First-principles data

## InEt3 adsorbed on hydroxylated α-Al2O3(0001), with 15.3 bridging OH per nm², coverage 0.73 per nm², intact
rev-vdW-DF2//r²SCAN+rVV10 results
remark: not checked against measurements
energy of adsorption, negative when adsorption is favorable: -1.17 eV